First-principles data

Within AM05, a neutral Ta vacancy in LiSr3TaO6 (space group R-3c) (44-atom cell) is found to have a net spin magnetization integrated over the cell of 5 μB and a largest atomic spin magnetic moment of 0.479 μB. P substituting for S (site 2 of 3) in BeY3CrS7 (space group P63) (1 in 14) was studied in DFT (PBEsol) (remark: not the ground state; doubtful: the moment doesn't fit the electron count, so bands are partly filled on this k-mesh), where its net spin magnetization integrated over the cell equals 4.506 μB and its largest atomic spin magnetic moment equals 2.126 μB. V substituting for Mo (site 1 of 2) in Zn3Mo2O9 (space group P21/m) (1 in 4) was studied in r2SCAN meta-GGA, where its net spin magnetization integrated over the cell equals 1 μB and its largest atomic spin magnetic moment equals 0.183 μB. Within N12, the point defect $\mathrm{Zn_{Li}}$ (site 2 of 3) in Li$_5$HF$_4$ (space group R-3m) (site fraction 1/20) (remark: doubtful) is found to have a net spin magnetization integrated over the cell of 0.125 μB and a largest atomic spin magnetic moment of 0.030 μB. Within DFT (PBEsol), the point defect $\mathrm{Si_{B}}$ in a sheet of boron monoselenide (BSe) (site fraction 1/32) is found to have a net spin magnetization integrated over the cell of 1 μB and a largest atomic spin magnetic moment of 0.043 μB. Within DFT (PBEsol), the point defect $\mathrm{Ru_{Cd}}$ in stannite-type CdCu$_2$SiTe$_4$ (site fraction 1/4) (remark: doubtful) is found to have a net spin magnetization integrated over the cell of 0.000 μB and a largest atomic spin magnetic moment of 0.000 μB. The neutral point defect $\mathrm{v_{K}}$ in NiKCsC$_4$N$_4$ (space group C2/c) (44-atom supercell) was studied in r2SCAN meta-GGA, where its net spin magnetization integrated over the cell equals 1 μB and its largest atomic spin magnetic moment equals 0.268 μB. Within HSE06 hybrid DFT, the neutral point defect $\mathrm{v_{Se}}$ (site 4 of 4) in CrTa$_3$Se$_8$ (space group P-6m2) (36-atom supercell) (remark: not the ground state) is found to have a net spin magnetization integrated over the cell of 1.227 μB and a largest atomic spin magnetic moment of 3.088 μB.